First-principles data

Bi1 Sb1 Sc2 (P6$_3$/mmc), Cd replacing Sc (Cd$_{Sc}$), 1 out of 16 by DFT-r2SCAN → lattice constant a 4.224 Å, lattice constant c 13.82 Å, mean distance from the doped site to its 6 nearest neighbours 3.050 Å, change in volume per atom 0.620 %
Cu1 La1 Pd1 Sb2 (Cmme), Si replacing Sb (Si$_{Sb}$) (4-fold site), 1 out of 12 by DFT-r2SCAN → lattice constant a 6.517 Å, lattice constant b 6.526 Å, lattice constant c 10.34 Å, mean distance from the doped site to its 4 nearest neighbours 2.416 Å, change in volume per atom -1.874 %
PbSnS2 (R-3m) by DFT-r2SCAN → lattice constant a 4.169 Å, lattice constant c 20.42 Å
ordered Mg$_{0.5}$Cd$_{0.5}$Te (Pmc2$_1$) by DFT-HSE06 → lattice constant a 4.614 Å, lattice constant b 7.959 Å, lattice constant c 7.528 Å, density 4.707 g/cm³, mean distance to the nearest neighbour 2.809 Å, shortest distance between two atoms 2.798 Å
YSeF (yttrium fluoroselenide) (P4/nmm) by DFT-HSE06 → lattice constant a 3.865 Å, lattice constant c 7.082 Å, density 5.867 g/cm³, mean distance to the nearest neighbour 2.612 Å, shortest distance between two atoms 2.463 Å
C2 P1 Sb1 Ti4 (P$\bar{6}$m2), Ge replacing Sb (Ge$_{Sb}$), 1 out of 4 by DFT-r2SCAN → lattice constant a 3.187 Å, lattice constant c 12.31 Å, mean distance from the doped site to its 12 nearest neighbours 3.015 Å, change in volume per atom -1.444 %
Mg2Cd5Te7 (R3m) by DFT-r2SCAN → lattice constant a 4.621 Å, lattice constant c 79.08 Å
Cu3Nb2O8 (P-1), boron at the copper position (site 1 of 2), 1 out of 6 by DFT-r2SCAN (remark: not the ground state) → lattice constant a 5.164 Å, lattice constant b 5.353 Å, lattice constant c 6.142 Å, change in volume per atom -0.220 %